Simulation summary

Q: What does RPBE//r2SCAN+rVV10 give for the etch step (*N)2Si(OH)2 + H2O(g) + NH3(g) → (*N)Si(OH)3 + *NH + NH3(g) (H2O breaking the Si-N back bond, with NH3 as the proton's relay; once the site has reacted with 1 H2O; the site also has a dative bond to *NH2) on β-Si3N4(0001) with 6.0 NH2 and 6.0 NH per nm² (1.50 nm² cell) (remark: r2SCAN+rVV10 missed its lab check on barriers; a barrierless path may exist; a higher saddle may lie on the way; a lower path may exist; other bonds change too; the saddle covers only a later part of the step)?
A: The intrinsic barrier from the adsorbed state is 2.87 eV and the energy of the TS referenced to the separated reactants is 2.64 eV.

Task: estimate the r2SCAN ΔSCF on r2SCAN+rVV10 geometries result for an F atom (in F5Mo; bonded to Mo; F-Mo 1.84 Å; one of 3 alike) of reacted MoF6 (split into F5Mo (on O and Y) and F (on Y)) on bare bixbyite Y2O3(111) (coverage 0.52 per nm²) (remark: not checked against measurements; other products may be lower).
Answer: initial-state contribution to the F 1s core-level shift relative to F bonded to Mo in gas-phase MoF6 -1.33 eV